First-principles data

Ge(110) with a single hydrogen atom chemisorbed on each first-layer germanium atom, etch step (*Ge)(*GeH)2Ge(CH3) + HF(g) → (*Ge)(*GeH)GeF(CH3) + *GeH2 (HF breaking the Ge-Ge chain bond), supercell cross-section 1.36 nm² by r2SCAN+rVV10 (remark: its k-points omit Γ, so the gap may be too wide) → theoretical gap of the thin slab with its surface states (before the step) 2.12 eV, theoretical gap of the thin slab with its surface states (at the transition state) 1.93 eV, theoretical gap of the thin slab with its surface states (with the products adsorbed) 2.07 eV
α-cristobalite SiO$_{2}$(101) surface with 4.9 single silanol groups/nm², reaction O-WF4(OH)* + H2O → O-WF3(OH)2* + HF (co-reactant's ligand exchange; following O-H* + WF6 → O-WF5* + HF and then O-WF5* + H2O → O-WF4(OH)* + HF; the grafted W is bonded to one O of the surface), slab area 1.63 nm² per cell by r2SCAN+rVV10 → theoretical gap of the thin slab with its surface states (before the step) 3.92 eV, theoretical gap of the thin slab with its surface states (after the step, with any gaseous product gone) 3.90 eV